First-principles data

## Ni<sub>4</sub>ZnSb [C2/m, monoclinic]
r²SCAN results
C11: 269 GPa
C12: 152 GPa
C13: 101 GPa
C22: 258 GPa
C23: 142 GPa
C33: 271 GPa

## KNaNbF<sub>6</sub> [C2/c, monoclinic]
r2SCAN shifted to the HSE06 gap results
refractive index (589 nm, 5° from c): 1.42
index of refraction along b at a wavelength of 589 nm: 1.44
refractive index at 589 nm nearly normal to the bc plane: 1.44

## Li<sub>2</sub>CuBr<sub>2</sub>Cl [Cmc2<sub>1</sub>, orthorhombic]
r²SCAN results
theoretical smallest direct band-gap energy E<sub>g</sub>,dir: 2.71 eV

## RbCr<sub>3</sub>O<sub>8</sub> [C2/m, monoclinic]
r2SCAN+U results
highest spin moment in any atom-centred sphere: 2.30 Bohr magnetons